DFT results

Formula, Space group, Case, Method, Result
trigonal NbW2MoS8 (niobium tungsten molybdenum sulfide), No. 156, -1% (0001) biaxial strain, r2SCAN+D3(BJ), mean atomic volume 17.9 Å³ per atom
InGa2P3, P3m1, +1.5% biaxial strain in the (0001) plane, PET-OMAD-S (machine-learned potential), energy difference ΔE with respect to the unstrained lattice 4.587 meV atom⁻¹; direction-averaged in-plane stress σip (positive for tension) 2.215 GPa